Computed values

Compound  Symmetry  Theory  Hole mass (in the ab plane) [m_e]  Hole mass (along c) [m_e]
SrCa2WO6  R3, rhombohedral  r²SCAN  11  13
AlSnO3  P-31m, trigonal  r²SCAN  2.0  0.27